DFT results

GGA-PBEsol run on Al3RuLa in Pm-3m, cubic finished: B0 = 96 GPa
PET-MAD-S 1.6 (machine-learned potential) run on Hg2ZnCdS4 in Cm, 1 + 1 superlattice finished: B0 = 60 GPa
SevenNet-0 (machine-learned potential) run on AuCr3 in Pm-3n, cubic finished: B0 = 183 GPa
PET-OMat-S (machine-learned potential) run on Zn6CuGaTi4 in P2/m, monoclinic, 1 + 1 superlattice finished: B0 = 102 GPa
PET-OMat-S (machine-learned potential) run on Cu4ScGd in Pmma, orthorhombic, 1 + 1 superlattice finished: B0 = 86 GPa
SevenNet-l3i5 (machine-learned potential) run on PtPdTe2 in P-3m1, trigonal, 1 + 1 superlattice finished: B0 = 100 GPa
MACE-MPA-0 (machine-learned potential) run on Ta2GdLaO8 in P2, monoclinic, 1 + 1 superlattice finished: B0 = 131 GPa
GGA-PBEsol run on CdMgMo6 in P-4m2, tetragonal, 2 + 2 superlattice finished: B0 = 214 GPa
GGA-PBEsol run on Mo2CoNi in I4/mmm finished: B0 = 269 GPa
GGA-PBEsol run on Al2NbTi in P4/mmm, tetragonal, 2 + 2 superlattice finished: B0 = 136 GPa
MACE-MPA-0+D3(BJ) (machine-learned potential) run on ThPbS3 in P21/m finished: B0 = 63 GPa
EAM (force field) run on Al4CuCoTi4 in P4mm, tetragonal, 2 + 2 superlattice finished: B0 = 82 GPa
PET-OMat-S (machine-learned potential) run on Pt2Mo-type Ni2V finished: B0 = 199 GPa
GGA-PBEsol run on WLaN2 in P4/mmm, tetragonal finished: B0 = 204 GPa
PET-OMat-S (machine-learned potential) run on NbScCN in P-3m1, trigonal, 4 + 4 superlattice finished: B0 = 228 GPa
WC run on molybdenum finished: B0 = 282 GPa; vs lab value: bulk modulus = 272.5 GPa (300 K)
MACE-MPA-0 (machine-learned potential) run on Al3PtCu in P2/c, monoclinic, 2 + 2 superlattice finished: B0 = 132 GPa
GGA-PBEsol run on SrCaGe2N2 in P21/m, 2 + 2 superlattice finished: B0 = 80 GPa
PET-OMat-S (machine-learned potential) run on NbMoCN in P-6m2, 4 + 4 superlattice finished: B0 = 318 GPa
HSE run on Rh2Ag in P-3m1 finished: B0 = 185 GPa
PET-MAD-S 1.6 (machine-learned potential) run on Na2K2PoTe in P4/nmm, tetragonal, 2 + 2 superlattice finished: B0 = 17 GPa
r²SCAN run on BaCsSb in P63/mmc, hexagonal finished: B0 = 23 GPa
PET-OMat-S (machine-learned potential) run on PdCu2Ta in Pmmn, orthorhombic finished: B0 = 170 GPa
MACE-MPA-0 (machine-learned potential) run on In2AuCuPd6 in C2, monoclinic, 1 + 1 superlattice finished: B0 = 131 GPa
MACE-MPA-0 (machine-learned potential) run on Zn2Ru2Y4BC in P4/mmm, tetragonal, 1 + 1 superlattice finished: B0 = 90 GPa
GGA-PBEsol run on Zn2Si in Fm-3m finished: B0 = 83 GPa
HSE run on AgRuMg2 in P4/mmm, tetragonal finished: B0 = 101 GPa
PET-MAD-S 1.6 (machine-learned potential) run on Sr2AgHgBi2 in P3m1, 1 + 1 superlattice finished: B0 = 35 GPa
MACE-MPA-0 (machine-learned potential) run on YCaS2 in P4/mmm, tetragonal finished: B0 = 74 GPa
GGA-PBEsol run on Ir2SiGeP2 in Pm, monoclinic, 2 + 2 superlattice finished: B0 = 197 GPa
PET-OMat-S (machine-learned potential) run on ZrHfB4 in P6/mmm, hexagonal, 2 + 2 superlattice finished: B0 = 233 GPa
PET-MAD-S 1.6 (machine-learned potential) run on gallium mononitride finished: B0 = 189 GPa; vs lab value: bulk modulus = 204 GPa (300 K)